First-principles data

Q: What does PBEsol + non-self-consistent spin-orbit coupling on rescaled r2SCAN geometries give for an unsupported (111) film with a thickness of 1.19 nm, made of Au (Fm-3m) (5 atomic layers, with 6.8 F atoms/nm² adsorbed in an ordered layer on the top face, 300 K, current along [10-1]) (remark: not checked against measurements)?
A: The Sharvin conductance per unit width is 9.52 G₀/nm, the ballistic Landauer conductance per cross-sectional area G/A is 0.626 ×10¹⁵ S/m², the Sharvin conductance per unit area relative to the bulk value is 0.683, the ratio of electrical conductivity to that of the bulk for a common constant relaxation time is 0.522 and the ballistic conductance relative to the clean film along the same crystal direction is 0.664.

Task: estimate the PBEsol on rescaled r2SCAN geometries result for an unsupported (110) film with a thickness of 2.94 nm, made of MoSi<sub>2</sub> (I4/mmm) (13 atomic layers, with 5.6 H atoms/nm² adsorbed in an ordered layer on the top face, 300 K, current along [1-10]) (remark: not checked against measurements).
Answer: Sharvin conductance per width G<sub>Sh</sub>/W at a Fermi-level offset of -0.2 eV 8.70 G₀/nm, Sharvin conductance per width G<sub>Sh</sub>/W at a Fermi-level offset of -0.1 eV 7.92 G₀/nm, Sharvin conductance per width G<sub>Sh</sub>/W at a Fermi-level offset of +0.1 eV 9.52 G₀/nm and Sharvin conductance per width G<sub>Sh</sub>/W at a Fermi-level offset of +0.2 eV 8.91 G₀/nm

Q: What does RPBE on rescaled r2SCAN geometries give for an unsupported (0001) film with a thickness of 3.02 nm, made of MoP (P-6m2) (19 atomic layers, both faces Mo-terminated, with 5.5 O atoms/nm² adsorbed in an ordered layer on the top face, 300 K, current along [1-100]) (remark: not checked against measurements)?
A: The Sharvin conductance per unit width is 21.8 G₀/nm, the ballistic Landauer conductance per cross-sectional area G/A is 0.556 ×10¹⁵ S/m², the Sharvin conductance per unit area relative to the bulk value is 0.931, the ratio of electrical conductivity to that of the bulk for a common constant relaxation time is 0.661 and the ballistic conductance relative to the clean film along the same crystal direction is 0.923.

Q: What does r2SCAN give for a free-standing 5.08 nm thick (100) film of TiN (Fm-3m) (24 atomic layers, 300 K, current along [001]) (remark: not checked against measurements)?
A: The Sharvin conductance per width G<sub>Sh</sub>/W at a Fermi-level offset of -0.2 eV is 67.5 G₀/nm, the Sharvin conductance per width G<sub>Sh</sub>/W at a Fermi-level offset of -0.1 eV is 70.3 G₀/nm, the Sharvin conductance per width G<sub>Sh</sub>/W at a Fermi-level offset of +0.1 eV is 74.4 G₀/nm and the Sharvin conductance per width G<sub>Sh</sub>/W at a Fermi-level offset of +0.2 eV is 76.8 G₀/nm.

Task: estimate the PBEsol on rescaled r2SCAN geometries result for an unsupported (112) film with a thickness of 1.13 nm, made of NbAs (I4<sub>1</sub>md) (10 atomic layers, unlike faces with the top one Nb-terminated, with 3.2 H atoms/nm² adsorbed in an ordered layer on the top face, 300 K, current along [11-1]) (remark: not checked against measurements; functionals differ widely on its moments).
Answer: Sharvin conductance per unit width 2.82 G₀/nm, ballistic Landauer conductance per cross-sectional area G/A 0.195 ×10¹⁵ S/m², Sharvin conductance per unit area relative to the bulk value 5.98, ratio of electrical conductivity to that of the bulk for a common constant relaxation time 3.09 and ballistic conductance relative to the clean film along the same crystal direction 1.00

Q: What does PBEsol on rescaled r2SCAN geometries give for an unsupported (11-20) film with a thickness of 2.94 nm, made of TaN (P-6m2) (20 atomic layers, 300 K, current along [1-100]) (remark: not checked against measurements)?
A: The Sharvin conductance per unit width is 3.98 G₀/nm, the ballistic Landauer conductance per cross-sectional area G/A is 0.105 ×10¹⁵ S/m², the Sharvin conductance per unit area relative to the bulk value is 2.27, the ratio of electrical conductivity to that of the bulk for a common constant relaxation time is 1.41 and the majority-spin ballistic conductance fraction G<sub>maj</sub>/(G<sub>maj</sub> + G<sub>min</sub>) is 66 %.

Task: estimate the r2SCAN result for an unsupported (10-10) film with a thickness of 1.78 nm, made of Ta<sub>2</sub>N (P-3m1) (20 atomic layers, both faces Ta-terminated and cut 0.89 Å above the next Ta layer, 300 K, current along [1-210]) (remark: not checked against measurements; magnetic here, unlike the bulk, perhaps spuriously; functionals differ widely on its moments).
Answer: Sharvin conductance per unit width 10.8 G₀/nm, ballistic Landauer conductance per cross-sectional area G/A 0.473 ×10¹⁵ S/m², Sharvin conductance per unit area relative to the bulk value 0.672, ratio of electrical conductivity to that of the bulk for a common constant relaxation time 0.355 and ballistic conductance fraction max(G↑, G↓)/(G↑ + G↓) 50 %

Task: estimate the PBEsol on rescaled r2SCAN geometries result for an unsupported (001) film with a thickness of 1.75 nm, made of Ni<sub>2</sub>Si (Pnma) (30 atomic layers, both faces Ni-terminated and cut 0.64 Å above the next Si layer, 300 K, current along [100]) (remark: not checked against measurements).
Answer: Sharvin conductance per width G<sub>Sh</sub>/W at a Fermi-level offset of -0.2 eV 9.65 G₀/nm, Sharvin conductance per width G<sub>Sh</sub>/W at a Fermi-level offset of -0.1 eV 10.4 G₀/nm, Sharvin conductance per width G<sub>Sh</sub>/W at a Fermi-level offset of +0.1 eV 10.6 G₀/nm and Sharvin conductance per width G<sub>Sh</sub>/W at a Fermi-level offset of +0.2 eV 11.5 G₀/nm

Task: estimate the r2SCAN result for an unsupported (100) film with a thickness of 0.89 nm, made of TaC (Fm-3m) (4 atomic layers, 300 K, current along [001]) (remark: not checked against measurements).
Answer: Sharvin conductance per unit width 10.2 G₀/nm, ballistic Landauer conductance per cross-sectional area G/A 0.886 ×10¹⁵ S/m², Sharvin conductance per unit area relative to the bulk value 0.942 and ratio of electrical conductivity to that of the bulk for a common constant relaxation time 0.825

Q: What does PBEsol on rescaled r2SCAN geometries give for an unsupported (100) film with a thickness of 0.46 nm, made of Nb<sub>3</sub>Al (Pm-3n) (3 atomic layers, both faces Al/Nb-terminated, 300 K, current along the less conductive in-plane <100> axis) (remark: not checked against measurements; functionals differ widely on its moments)?
A: The Sharvin conductance per unit width is 4.63 G₀/nm, the ballistic Landauer conductance per cross-sectional area G/A is 0.795 ×10¹⁵ S/m², the Sharvin conductance per unit area relative to the bulk value is 0.822, the ratio of electrical conductivity to that of the bulk for a common constant relaxation time is 1.01 and the majority-spin ballistic conductance fraction G<sub>maj</sub>/(G<sub>maj</sub> + G<sub>min</sub>) is 59 %.

Q: What does r2SCAN give for an unsupported (110) film with a thickness of 0.36 nm, made of Al<sub>2</sub>Sc (Fd-3m) (3 atomic layers, both faces Al-terminated, 300 K, current along [1-10]) (remark: not checked against measurements; magnetic here, unlike the bulk, perhaps spuriously)?
A: The Sharvin conductance per width G<sub>Sh</sub>/W at a Fermi-level offset of -0.2 eV is 4.91 G₀/nm, the Sharvin conductance per width G<sub>Sh</sub>/W at a Fermi-level offset of -0.1 eV is 3.90 G₀/nm, the Sharvin conductance per width G<sub>Sh</sub>/W at a Fermi-level offset of +0.1 eV is 2.33 G₀/nm and the Sharvin conductance per width G<sub>Sh</sub>/W at a Fermi-level offset of +0.2 eV is 1.89 G₀/nm.

Q: What does r2SCAN give for a free-standing 1.05 nm thick (100) film of OsAl (Pm-3m) (7 atomic layers, both faces Al-terminated, 300 K, current along [010]) (remark: not checked against measurements)?
A: The Sharvin conductance per width G<sub>Sh</sub>/W at a Fermi-level offset of -0.2 eV is 13.6 G₀/nm, the Sharvin conductance per width G<sub>Sh</sub>/W at a Fermi-level offset of -0.1 eV is 13.6 G₀/nm, the Sharvin conductance per width G<sub>Sh</sub>/W at a Fermi-level offset of +0.1 eV is 10.4 G₀/nm and the Sharvin conductance per width G<sub>Sh</sub>/W at a Fermi-level offset of +0.2 eV is 8.13 G₀/nm.

Task: estimate the PBEsol on rescaled r2SCAN geometries result for an unsupported (001) film with a thickness of 0.55 nm, made of ZrSi<sub>2</sub> (Cmcm) (3 atomic layers, 300 K, current along [1-10]) (remark: not checked against measurements).
Answer: Sharvin conductance per unit width 3.61 G₀/nm, ballistic Landauer conductance per cross-sectional area G/A 0.513 ×10¹⁵ S/m², Sharvin conductance per unit area relative to the bulk value 2.12 and ratio of electrical conductivity to that of the bulk for a common constant relaxation time 2.49

Q: What does RPBE on rescaled r2SCAN geometries give for a free-standing 0.57 nm thick (001) film of TaP (I41md) (4 atomic layers, unlike faces with the top one Ta-terminated, with 9 N atoms/nm² adsorbed in an ordered layer on the top face, 300 K, current along the less conductive in-plane <100> axis) (remark: not checked against measurements)?
A: The Sharvin conductance per width G<sub>Sh</sub>/W at a Fermi-level offset of -0.2 eV is 4.79 G₀/nm, the Sharvin conductance per width G<sub>Sh</sub>/W at a Fermi-level offset of -0.1 eV is 5.57 G₀/nm, the Sharvin conductance per width G<sub>Sh</sub>/W at a Fermi-level offset of +0.1 eV is 4.25 G₀/nm and the Sharvin conductance per width G<sub>Sh</sub>/W at a Fermi-level offset of +0.2 eV is 3.62 G₀/nm.

Task: estimate the PBEsol on rescaled r2SCAN geometries result for a free-standing 0.86 nm thick (010) film of PdSi (Pnma) (5 atomic layers, 300 K, current along [001]) (remark: not checked against measurements).
Answer: Sharvin conductance per width G<sub>Sh</sub>/W at a Fermi-level offset of -0.2 eV 3.93 G₀/nm, Sharvin conductance per width G<sub>Sh</sub>/W at a Fermi-level offset of -0.1 eV 3.93 G₀/nm, Sharvin conductance per width G<sub>Sh</sub>/W at a Fermi-level offset of +0.1 eV 4.12 G₀/nm and Sharvin conductance per width G<sub>Sh</sub>/W at a Fermi-level offset of +0.2 eV 3.76 G₀/nm

Q: What does r2SCAN give for an unsupported (01-12) film with a thickness of 0.42 nm, made of Pt<sub>2</sub>Al<sub>3</sub> (P-3m1) (6 atomic layers, 300 K, current along [2-1-10]) (remark: not checked against measurements)?
A: The Sharvin conductance per unit width is 4.26 G₀/nm, the ballistic Landauer conductance per cross-sectional area G/A is 0.781 ×10¹⁵ S/m², the Sharvin conductance per unit area relative to the bulk value is 1.61 and the ratio of electrical conductivity to that of the bulk for a common constant relaxation time is 1.17.

Task: estimate the RPBE on rescaled r2SCAN geometries result for a free-standing 0.62 nm thick (110) film of CoSi (P213) (12 atomic layers, both faces Si-terminated and cut 0.58 Å above the next Co/Si layer, with 3.7 F atoms/nm² adsorbed in an ordered layer on the top face, 300 K, current along [001]) (remark: not checked against measurements; functionals differ widely on its moments).
Answer: Sharvin conductance per width G<sub>Sh</sub>/W at a Fermi-level offset of -0.2 eV 2.10 G₀/nm, Sharvin conductance per width G<sub>Sh</sub>/W at a Fermi-level offset of -0.1 eV 2.40 G₀/nm, Sharvin conductance per width G<sub>Sh</sub>/W at a Fermi-level offset of +0.1 eV 1.94 G₀/nm and Sharvin conductance per width G<sub>Sh</sub>/W at a Fermi-level offset of +0.2 eV 2.21 G₀/nm

Q: What does PBEsol + non-self-consistent spin-orbit coupling on rescaled r2SCAN geometries give for an unsupported (0001) film with a thickness of 1.1 nm, made of NbSi<sub>2</sub> (P6<sub>2</sub>22) (5 atomic layers, 300 K, current along [10-10]) (remark: not checked against measurements)?
A: The Sharvin conductance per width G<sub>Sh</sub>/W at a Fermi-level offset of -0.2 eV is 7.36 G₀/nm, the Sharvin conductance per width G<sub>Sh</sub>/W at a Fermi-level offset of -0.1 eV is 7.46 G₀/nm, the Sharvin conductance per width G<sub>Sh</sub>/W at a Fermi-level offset of +0.1 eV is 6.65 G₀/nm and the Sharvin conductance per width G<sub>Sh</sub>/W at a Fermi-level offset of +0.2 eV is 6.57 G₀/nm.

Task: estimate the PBEsol on rescaled r2SCAN geometries result for an unsupported (001) film with a thickness of 0.4 nm, made of Pt<sub>2</sub>Si (I4/mmm) (3 atomic layers, both faces Si-terminated, 300 K, current along [110]) (remark: not checked against measurements).
Answer: Sharvin conductance per unit width 1.55 G₀/nm, ballistic Landauer conductance per cross-sectional area G/A 0.303 ×10¹⁵ S/m², Sharvin conductance per unit area relative to the bulk value 0.560 and ratio of electrical conductivity to that of the bulk for a common constant relaxation time 0.489

Q: What does RPBE on rescaled r2SCAN geometries give for an unsupported (0001) film with a thickness of 1.48 nm, made of VSi<sub>2</sub> (P6<sub>2</sub>22) (7 atomic layers, 300 K, current along [11-20]) (remark: not checked against measurements)?
A: The Sharvin conductance per unit width is 5.94 G₀/nm, the ballistic Landauer conductance per cross-sectional area G/A is 0.308 ×10¹⁵ S/m², the Sharvin conductance per unit area relative to the bulk value is 0.740, the ratio of electrical conductivity to that of the bulk for a common constant relaxation time is 0.737 and the majority-spin ballistic conductance fraction G<sub>maj</sub>/(G<sub>maj</sub> + G<sub>min</sub>) is 46 %.

Task: estimate the RPBE on rescaled r2SCAN geometries result for an unsupported (100) film with a thickness of 0.85 nm, made of Mo<sub>2</sub>N (I4<sub>1</sub>/amd) (4 atomic layers, 300 K, current along [001]) (remark: not checked against measurements).
Answer: Sharvin conductance per unit width 4.59 G₀/nm, ballistic Landauer conductance per cross-sectional area G/A 0.415 ×10¹⁵ S/m², Sharvin conductance per unit area relative to the bulk value 0.481 and ratio of electrical conductivity to that of the bulk for a common constant relaxation time 0.276

Q: What does PBEsol on rescaled r2SCAN geometries give for a free-standing 0.87 nm thick (111) film of TiSi2 (Fddd) (with a the shortest axis and c the longest, 14 atomic layers, both faces Si-terminated and cut 0.28 Å above the next Si layer, with 4.4 Cl atoms/nm² adsorbed in an ordered layer on the top face, 300 K, current along [1-10]) (remark: not checked against measurements)?
A: The Sharvin conductance per unit width is 4.53 G₀/nm, the ballistic Landauer conductance per cross-sectional area G/A is 0.406 ×10¹⁵ S/m², the Sharvin conductance per unit area relative to the bulk value is 0.651 and the ratio of electrical conductivity to that of the bulk for a common constant relaxation time is 0.338.

Q: What does RPBE on rescaled r2SCAN geometries give for an unsupported (100) film with a thickness of 3.06 nm, made of RuSi (Pm-3m) (21 atomic layers, both faces Si-terminated, 300 K, current along [010]) (remark: not checked against measurements)?
A: The Sharvin conductance per width G<sub>Sh</sub>/W at a Fermi-level offset of -0.2 eV is 20.7 G₀/nm, the Sharvin conductance per width G<sub>Sh</sub>/W at a Fermi-level offset of -0.1 eV is 20.7 G₀/nm, the Sharvin conductance per width G<sub>Sh</sub>/W at a Fermi-level offset of +0.1 eV is 18.8 G₀/nm and the Sharvin conductance per width G<sub>Sh</sub>/W at a Fermi-level offset of +0.2 eV is 18.8 G₀/nm.

Q: What does RPBE on rescaled r2SCAN geometries give for an unsupported (110) film with a thickness of 0.7 nm, made of Nb (Im-3m) (3 atomic layers, with 6.4 N atoms/nm² adsorbed in an ordered layer on the top face, 300 K, current along [001]) (remark: not checked against measurements)?
A: The Sharvin conductance per width G<sub>Sh</sub>/W at a Fermi-level offset of -0.2 eV is 10.5 G₀/nm, the Sharvin conductance per width G<sub>Sh</sub>/W at a Fermi-level offset of -0.1 eV is 10.7 G₀/nm, the Sharvin conductance per width G<sub>Sh</sub>/W at a Fermi-level offset of +0.1 eV is 10.1 G₀/nm and the Sharvin conductance per width G<sub>Sh</sub>/W at a Fermi-level offset of +0.2 eV is 10.8 G₀/nm.

Q: What does r2SCAN give for an unsupported (100) film with a thickness of 2.25 nm, made of HfN (Fm-3m) (10 atomic layers, 300 K, current along [001]) (remark: not checked against measurements)?
A: The Sharvin conductance per width G<sub>Sh</sub>/W at a Fermi-level offset of -0.2 eV is 26.7 G₀/nm, the Sharvin conductance per width G<sub>Sh</sub>/W at a Fermi-level offset of -0.1 eV is 26.5 G₀/nm, the Sharvin conductance per width G<sub>Sh</sub>/W at a Fermi-level offset of +0.1 eV is 28.1 G₀/nm and the Sharvin conductance per width G<sub>Sh</sub>/W at a Fermi-level offset of +0.2 eV is 27.8 G₀/nm.

Q: What does RPBE on rescaled r2SCAN geometries give for a free-standing 0.77 nm thick (0001) film of Al3Ir (P63/mmc) (6 atomic layers, both faces Al-terminated and cut 1.32 Å above the next Al/Ir layer, 300 K, current along [11-20]) (remark: not checked against measurements)?
A: The Sharvin conductance per unit width is 5.46 G₀/nm, the ballistic Landauer conductance per cross-sectional area G/A is 0.541 ×10¹⁵ S/m², the Sharvin conductance per unit area relative to the bulk value is 2.09, the ratio of electrical conductivity to that of the bulk for a common constant relaxation time is 2.24 and the ballistic conductance fraction max(G↑, G↓)/(G↑ + G↓) is 50 %.

Q: What does RPBE on rescaled r2SCAN geometries give for an unsupported (001) film with a thickness of 2.34 nm, made of TaAs (I4<sub>1</sub>md) (16 atomic layers, unlike faces with the top one Ta-terminated, 300 K, current along the more conductive in-plane <100> axis) (remark: not checked against measurements; a lower magnetic state may have been missed; the relaxation wasn't fully converged)?
A: The Sharvin conductance per width G<sub>Sh</sub>/W at a Fermi-level offset of -0.2 eV is 10.2 G₀/nm, the Sharvin conductance per width G<sub>Sh</sub>/W at a Fermi-level offset of -0.1 eV is 9.24 G₀/nm, the Sharvin conductance per width G<sub>Sh</sub>/W at a Fermi-level offset of +0.1 eV is 5.58 G₀/nm and the Sharvin conductance per width G<sub>Sh</sub>/W at a Fermi-level offset of +0.2 eV is 5.20 G₀/nm.

Q: What does r2SCAN give for a free-standing 1.07 nm thick (111) film of ScAl (Pm-3m) (11 atomic layers, both faces Al-terminated, 300 K, current along [1-21]) (remark: not checked against measurements)?
A: The Sharvin conductance per width G<sub>Sh</sub>/W at a Fermi-level offset of -0.2 eV is 3.45 G₀/nm, the Sharvin conductance per width G<sub>Sh</sub>/W at a Fermi-level offset of -0.1 eV is 3.52 G₀/nm, the Sharvin conductance per width G<sub>Sh</sub>/W at a Fermi-level offset of +0.1 eV is 4.12 G₀/nm and the Sharvin conductance per width G<sub>Sh</sub>/W at a Fermi-level offset of +0.2 eV is 1.64 G₀/nm.

Task: estimate the PBEsol on rescaled r2SCAN geometries result for an unsupported (110) film with a thickness of 1.78 nm, made of ZrN (Fm-3m) (11 atomic layers, 300 K, current along [1-10]) (remark: not checked against measurements).
Answer: Sharvin conductance per width G<sub>Sh</sub>/W at a Fermi-level offset of -0.2 eV 18.2 G₀/nm, Sharvin conductance per width G<sub>Sh</sub>/W at a Fermi-level offset of -0.1 eV 18.9 G₀/nm, Sharvin conductance per width G<sub>Sh</sub>/W at a Fermi-level offset of +0.1 eV 20.6 G₀/nm and Sharvin conductance per width G<sub>Sh</sub>/W at a Fermi-level offset of +0.2 eV 19.1 G₀/nm

Q: What does RPBE on rescaled PBEsol geometries give for an unsupported (110) film with a thickness of 0.73 nm, made of Ni (Fm-3m) (6 atomic layers, 300 K, current along [1-10]) (remark: not checked against measurements)?
A: The Sharvin conductance per width G<sub>Sh</sub>/W at a Fermi-level offset of -0.2 eV is 13.6 G₀/nm, the Sharvin conductance per width G<sub>Sh</sub>/W at a Fermi-level offset of -0.1 eV is 14.0 G₀/nm, the Sharvin conductance per width G<sub>Sh</sub>/W at a Fermi-level offset of +0.1 eV is 14.6 G₀/nm and the Sharvin conductance per width G<sub>Sh</sub>/W at a Fermi-level offset of +0.2 eV is 14.5 G₀/nm.

Task: estimate the RPBE on rescaled r2SCAN geometries result for an unsupported (110) film with a thickness of 0.99 nm, made of CuAl<sub>2</sub> (I4/mcm) (9 atomic layers, both faces Al-terminated and cut 1.35 Å above the next Al layer, with 4.9 Cl atoms/nm² adsorbed in an ordered layer on the top face, 300 K, current along [001]) (remark: not checked against measurements).
Answer: Sharvin conductance per unit width 6.94 G₀/nm, ballistic Landauer conductance per cross-sectional area G/A 0.533 ×10¹⁵ S/m², Sharvin conductance per unit area relative to the bulk value 0.472, ratio of electrical conductivity to that of the bulk for a common constant relaxation time 0.268 and ballistic conductance relative to the clean film along the same crystal direction 0.591

Q: What does PBEsol on rescaled r2SCAN geometries give for a free-standing 0.41 nm thick (100) film of Ta2Si (I4/mcm) (4 atomic layers, both faces Si-terminated, 300 K, current along [010]) (remark: not checked against measurements)?
A: The Sharvin conductance per unit width is 3.11 G₀/nm, the ballistic Landauer conductance per cross-sectional area G/A is 0.588 ×10¹⁵ S/m², the Sharvin conductance per unit area relative to the bulk value is 1.49 and the ratio of electrical conductivity to that of the bulk for a common constant relaxation time is 1.28.